Ce2O(CN2)2 in No. 15 by r²SCAN => mean Bader charge on cerium atoms 2.14 e, mean Bader charge on carbon atoms 1.69 e, mean Bader charge on oxygen atoms -1.33 e, mean Bader charge on nitrogen atoms -1.58 e